{"compound": "Zr2PtGa2", "space_group": "P4/mbm", "system": "Nb_Zr, 1 in 12", "method": "r2SCAN", "remark": "doubtful: it includes the strain energy of another functional's geometry", "substitution energy [eV]": 1.07}
{"compound": "RuO2", "space_group": "P42/mnm", "system": "Br substituting for O, 1 in 16", "method": "HSE06", "density of states within about 0.4 eV of the Fermi level [states/eV per atom]": 0.240}
{"compound": "K4MgCdSn2", "space_group": "P-6m2", "system": "(11-20) surface, 5.2 Å film", "method": "r2SCAN", "mean distance to the nearest neighbour [Å]": 3.172, "distance between the film's outermost nuclei [Å]": 3.643, "shortest distance between two atoms [Å]": 2.724}
{"compound": "BaAg2In2", "space_group": "Cmme", "system": "Zr substituting for Ba, 1 in 6", "method": "r2SCAN", "remark": "doubtful: the cell's symmetry or starting geometry may have kept it from a lower structure", "substitution energy [eV]": 2.50}
{"compound": "stannic oxide (SnO2)", "space_group": "Fd-3m", "system": "(001)-oriented surface, 8.9 Å film", "method": "r2SCAN", "electron affinity [eV]": 4.92, "lab value": "SnO2 (rutile, P42/mnm): electron affinity = 4.5 eV (approximate, from conduction band minimum versus vacuum)"}
{"compound": "Fe4RhPd4", "space_group": "I4/mmm", "method": "HSE06", "density of states within about 0.2 eV of the Fermi level [states/eV per atom]": 0.297, "spin polarisation near the Fermi level [%]": -34.78, "largest spin moment on one atom [μB]": 3.539}
{"compound": "Sr3Ga2Sn3", "space_group": "P2_1/m", "system": "In_Sn (9-fold site), 1 in 12", "method": "r2SCAN", "lattice constant a [Å]": 4.699, "lattice constant b [Å]": 16.16, "lattice constant c [Å]": 6.585, "mean distance from the doped site to its 2 nearest neighbours [Å]": 2.852, "change in volume per atom [%]": 0.082}
{"compound": "Sc2BiSe", "space_group": "R-3m", "method": "PBEsol", "density of states within about 0.4 eV of the Fermi level [states/eV per atom]": 0.498}
{"compound": "NbNiAl2", "space_group": "I-4m2", "system": "Cd_Al (site 2 of 2), 5.56% Cd", "method": "MS1", "density of states within about 0.4 eV of the Fermi level [states/eV per atom]": 0.770}
{"compound": "AsP3", "space_group": "R3", "method": "PBEsol", "calculated widest gap near the Fermi level [eV]": 0.546, "calculated gap between filled and empty levels [eV]": 0.546}
{"compound": "Y2ScAg", "space_group": "P4/mmm", "system": "(110)-oriented surface, 9.9 Å film", "method": "HISS", "calculated band gap [eV]": 0.00}
{"compound": "Mn6Fe4CoGe", "space_group": "Amm2", "method": "r2SCAN", "remark": "doubtful: it includes the strain energy of another functional's geometry", "formation energy [eV/atom]": 0.11}
{"compound": "Al2SiO5", "space_group": "Pnnm", "system": "C_O (site 4 of 4), 1 in 20", "method": "PBEsol+D3(BJ)", "remark": "doubtful: it includes the strain energy of another functional's geometry", "substitution energy [eV]": 9.16}
{"compound": "BaAg2ZnF8", "space_group": "P-1", "method": "r2SCAN", "lattice constant a [Å]": 4.598, "lattice constant b [Å]": 5.236, "lattice constant c [Å]": 7.688}
{"compound": "hexagonal gallium(II) telluride", "system": "Si_Te, 25% Si", "method": "r2SCAN+D3(BJ)", "calculated gap between filled and empty levels [eV]": 0.000}
{"compound": "Cd5HgSe6", "space_group": "Cm", "system": "Al_Cd (site 4 of 5), 1 in 15", "method": "WC", "calculated widest gap near the Fermi level [eV]": 0.318, "calculated gap between filled and empty levels [eV]": 0.000}
{"compound": "In7GaP3As5", "space_group": "P1", "system": "neutral V_As (site 3 of 5), 32-atom cell, from the pure elements", "method": "HSE06", "remark": "doubtful: it includes the strain energy of another functional's geometry", "formation energy [eV]": 2.95}
{"compound": "TaCoNi2", "system": "(100)-cut slab, about 7 Å thick, with Fe for the outermost Co", "method": "HSE06", "density of states within about 0.2 eV of the Fermi level [states/eV per atom]": 0.442, "spin polarisation near the Fermi level [%]": 24.92, "largest spin moment on one atom [μB]": 2.940}
{"compound": "Zr5Ga4", "space_group": "P63/mcm", "system": "Pb substituting for Ga (8-fold site), 1 in 16", "method": "LDA", "density of states within about 0.4 eV of the Fermi level [states/eV per atom]": 0.951}
{"compound": "Ag3Al", "system": "(11-20)-cut slab, about 9 Å thick, with Au for the outermost Ag", "method": "HSE06", "calculated band gap [eV]": 0.00}
{"compound": "Sc5SbSe5", "space_group": "C2/m", "system": "(100)-oriented surface, 5.8 Å film", "method": "HSE06", "ionization energy [eV]": 3.88}
{"compound": "Ge8SSe7", "space_group": "Cm", "system": "Sb_Se (site 1 of 5), 1 in 14", "method": "r2SCAN+rVV10", "calculated widest gap near the Fermi level [eV]": 0.730, "calculated gap between filled and empty levels [eV]": 0.000}
{"compound": "BaMg2Zn2Ge2", "space_group": "R-3m", "system": "Ga_Ge, 1 in 8", "method": "HSE06", "substitution energy [eV]": 0.03}
{"compound": "BeZnTe2", "space_group": "Cm", "system": "(010) surface, 4.1 Å film", "method": "HSE06", "ionization energy [eV]": 6.02}